HSE06 at r2SCAN's lattice gives the Y_Al–B_Al complex in 2H-AlN (q = 0, point group Cs) a length of the shortest B–N bond at the defect center of 1.470 angstrom.